Calculated properties

Q: What does r2SCAN with the coupling to phonons give for Ba3ZnIn (space group Cmcm)?
A: The γ (r2SCAN, with SOC correction if any) is 9.90 mJ/(mol K²).

Task: estimate the r²SCAN result for the manganese nickel germanide Mn2Ni5Ge (space group Pbam).
Answer: calculated E_gap 0.0 eV

Q: What does HSE give for RbTl3(TeO3)2 (space group P321)?
A: The cell volume per atom is 23 A^3/atom.

Task: estimate the r²SCAN result for the titanium tin oxide TiSn2O6 (space group P42/mnm).
Answer: lattice thermal conductivity along the a axis at 300 K from the Boltzmann transport equation with r2SCAN 17.61 W/(m·K), lattice thermal cond. κ_latt ∥ b (T = 300 K, r2SCAN, Boltzmann eq.) 17.61 W/(m·K), c-axis κ_lat at 300 K from first-principles Boltzmann transport (r²SCAN) 21.21 W/(m·K), phonon mean free path at 50% cumulative lattice thermal conductivity at 300 K (BTE, r2SCAN) 62.8 nm, average lattice thermal conductivity κL at 300 K without isotope scattering (Boltzmann transport equation, r2SCAN) 19.26 W/(m·K) and four-phonon contribution to the total scattering rate of heat-carrying phonons at 300 K (BTE, r2SCAN) 3.6 %

Task: estimate the r²SCAN result for intermetallic NbNi5Cu2 (space group I4/mmm).
Answer: Fermi velocity (RMS average) 2.59 10⁵ m/s, unscreened plasma frequency along a 3.15 eV, plasma frequency ωp along b 3.15 eV and plasma frequency ωp along c 3.49 eV

Q: What does Boltzmann equation in r2SCAN+U give for the lithium lanthanum nickel oxide LiLa4NiO8 (space group Cmmm)?
A: The mean phonon Γ/ω (r2SCAN+U, 300 K) is 10.9 %.

Q: What does GGA-PBEsol give for the thulium cobalt germanide TmCo2Ge2 (space group I4/mmm)?
A: The ΔEf is -0.7 eV atom⁻¹.

Q: What does HSE give for AgIn2AsSe2 (space group I-4m2)?
A: The calculated smallest valence-to-conduction band separation at the same k-point is 0.54 eV and the calculated band gap with SOC is 0.45 eV.